First-principles data

| crystal | symmetry | system | theory | smallest bond length r(C–N) at the defect centre [Å] |
|---|---|---|---|---|
| BN | F-43m | C on B's site next to a vacancy of B, charge -1, Cs symmetry | PBEsol at r2SCAN's lattice | 1.398 |